compound & space group & functional & share of the other modes' expansion at 300 K that stiffening modes cancel, by r2SCAN [%] \\
\hline
BaSiF6 & R-3m & r2SCAN meta-GGA & 1 \\